DFT results

We ran PBEsol on Pt₂AuCu₂Pd₃ [C2/m, No. 12] (+3.6% uniaxial strain along [010]) and found that its near-Fermi-level density of states (DOS, window half-width ≈ 0.2 eV) is 0.827 states/eV per atom, its elastic strain energy is 7.001 meV atom⁻¹ and its axial stress under uniaxial loading (tensile positive) is 4.793 GPa.
We ran mBEEF on CaAg2 [P6/mmm] and found that its near-Fermi-level density of states (DOS, window half-width ≈ 0.2 eV) is 0.362 states/eV per atom and its average electron speed at the Fermi level is 8.446 10⁵ m/s.
When Ta₃CrAl₂C₂ [P3m1, No. 156] is calculated with HISS, the near-Fermi-level density of states (DOS, window half-width ≈ 0.2 eV) is 0.248 states/eV per atom, the G_Hill is 137.9 GPa, the Hill Young's modulus EH is 340.7 GPa, the single-crystal elastic constant C11 is 372.1 GPa, the single-crystal elastic constant C12 is 133.1 GPa and the single-crystal elastic constant C13 is 141.9 GPa.
We ran r2SCAN on Co4Pd5 [I4/mmm] and found that its near-Fermi-level density of states (DOS, window half-width ≈ 0.2 eV) is 0.717 states/eV per atom, its spin polarization P close to the Fermi level is -51.77 % and its maximum spin magnetic moment on a single atom is 2.089 Bohr magnetons.
We ran PBEsol on MoFe₂Pt [I-4m2, No. 119] (remark: doubtful) and found that its near-Fermi-level density of states (DOS, window half-width ≈ 0.2 eV) is 0.868 states/eV per atom, its average electron speed at the Fermi level is 3.471 10⁵ m/s, its spin polarization P close to the Fermi level is -26.63 %, its maximum spin magnetic moment on a single atom is 2.031 Bohr magnetons, its MAE per atom (> 0 for easy axis) is -0.208 meV atom⁻¹ and its magnetocrystalline anisotropy constant K (K > 0 for an easy axis) is -2.591 MJ/m³.
When Mg7Tl [P-6m2] is calculated with LDA, the near-Fermi-level density of states (DOS, window half-width ≈ 0.2 eV) is 0.392 states/eV per atom.
When NiPtAl₂ [P4/mmm, No. 123] (+1.5% shear strain between [100] and [001]) is calculated with LDA, the near-Fermi-level density of states (DOS, window half-width ≈ 0.2 eV) is 0.403 states/eV per atom, the average electron speed at the Fermi level is 6.765 10⁵ m/s, the elastic strain energy is 1.012 meV atom⁻¹ and the shear component of the stress tensor is 1.697 GPa.
We ran r2SCAN on SrAg₃Ga [I4mm, No. 107] (on the lattice of SrZn3Ga) and found that its near-Fermi-level density of states (DOS, window half-width ≈ 0.2 eV) is 0.432 states/eV per atom.
When Mo6SnPb [Pm-3] is calculated with HSE06, the near-Fermi-level density of states (DOS, window half-width ≈ 0.2 eV) is 0.419 states/eV per atom.
When ordered LaTiHf₀.₅Zr₀.₅Pt₂ [C222, No. 21] is calculated with PBEsol, the near-Fermi-level density of states (DOS, window half-width ≈ 0.2 eV) is 0.781 states/eV per atom, the G_Hill is 39.04 GPa, the Hill Young's modulus EH is 106.4 GPa, the Voigt-Reuss-Hill Poisson ratio ν_VRH is 0.362, the isotropic aggregate VP is 4.052 km/s and the transverse acoustic velocity vT in polycrystalline form is 1.884 km/s.
We ran HSE06 on Y₃AlN [Pm-3m, No. 221] and found that its near-Fermi-level density of states (DOS, window half-width ≈ 0.2 eV) is 0.334 states/eV per atom.
When uranium diarsenide [P4/nmm, No. 129] is calculated with PBEsol+SOC, the near-Fermi-level density of states (DOS, window half-width ≈ 0.2 eV) is 1.723 states/eV per atom, the maximum spin magnetic moment on a single atom is 1.033 Bohr magnetons and the highest atom-resolved orbital moment mL in absolute value is 1.640 Bohr magnetons. As measured, it has an ordered moment of 1.61 μB (for U, neutron diffraction).
When ZrTaPt₈ [Cmmm, No. 65] (on the lattice of ZrTaAu8) is calculated with PBEsol, the near-Fermi-level density of states (DOS, window half-width ≈ 0.2 eV) is 1.458 states/eV per atom.
When HfNbGaC [P-6m2, No. 187] (on the lattice of TiNbGaC) is calculated with r2SCAN, the near-Fermi-level density of states (DOS, window half-width ≈ 0.2 eV) is 0.226 states/eV per atom, the G_Hill is 137.1 GPa, the Hill Young's modulus EH is 346.8 GPa, the single-crystal elastic constant C11 is 416.5 GPa, the single-crystal elastic constant C12 is 158.9 GPa and the single-crystal elastic constant C13 is 170.5 GPa.
We ran optB88-vdW on PtPd₃Ni₄ [I4/mmm, No. 139] and found that its near-Fermi-level density of states (DOS, window half-width ≈ 0.2 eV) is 1.591 states/eV per atom, its spin polarization P close to the Fermi level is -63.52 % and its maximum spin magnetic moment on a single atom is 0.703 Bohr magnetons.
We ran r2SCAN+D3(BJ)-ATM on Zr₃AlN [Cmcm, No. 63] and found that its near-Fermi-level density of states (DOS, window half-width ≈ 0.2 eV) is 0.524 states/eV per atom.
We ran LAK on Sr2FeTaO6 [P4/mmm] and found that its near-Fermi-level density of states (DOS, window half-width ≈ 0.2 eV) is 0.106 states/eV per atom, its spin polarization P close to the Fermi level is -62.48 % and its maximum spin magnetic moment on a single atom is 4.149 Bohr magnetons.
When MoFe₂Pt₃ [P4/mmm, No. 123] (-2.4% biaxial strain in the (001) plane) is calculated with OFR2, the near-Fermi-level density of states (DOS, window half-width ≈ 0.2 eV) is 0.643 states/eV per atom, the spin polarization P close to the Fermi level is -6.29 % and the maximum spin magnetic moment on a single atom is 2.921 Bohr magnetons.
We ran r2SCAN on Sc₅SeP₄ [R-3m, No. 166] and found that its near-Fermi-level density of states (DOS, window half-width ≈ 0.2 eV) is 0.218 states/eV per atom, its G_Hill is 68.80 GPa, its Hill Young's modulus EH is 167.5 GPa, its single-crystal elastic constant C11 is 188.3 GPa, its single-crystal elastic constant C12 is 49.09 GPa and its single-crystal elastic constant C13 is 60.45 GPa.
When lanthanum phosphide [Fm-3m, No. 225] (on the lattice of AmP) is calculated with MS-B86bl, the near-Fermi-level density of states (DOS, window half-width ≈ 0.2 eV) is 0.125 states/eV per atom.
When PdNb₂Te₆ [C2/m, No. 12] (-3% uniaxial strain along [010]) is calculated with vdW-DF-cx, the near-Fermi-level density of states (DOS, window half-width ≈ 0.2 eV) is 0.240 states/eV per atom.
We ran PBEsol on NiSiP2 [P-4m2] and found that its near-Fermi-level density of states (DOS, window half-width ≈ 0.2 eV) is 0.393 states/eV per atom, its average electron speed at the Fermi level is 5.186 10⁵ m/s, its G_Hill is 43.58 GPa, its Hill Young's modulus EH is 116.4 GPa, its single-crystal elastic constant C11 is 172.2 GPa and its single-crystal elastic constant C12 is 60.25 GPa.
When MoNiCu₅ [Cm, No. 8] (on the lattice of CoNiCu5) is calculated with r2SCAN, the near-Fermi-level density of states (DOS, window half-width ≈ 0.2 eV) is 0.658 states/eV per atom.
When TiNi₂ [Fd-3m, No. 227] (on the lattice of TiMo2) is calculated with PBEsol, the near-Fermi-level density of states (DOS, window half-width ≈ 0.2 eV) is 1.727 states/eV per atom, the spin polarization P close to the Fermi level is 43.00 % and the maximum spin magnetic moment on a single atom is 0.617 Bohr magnetons.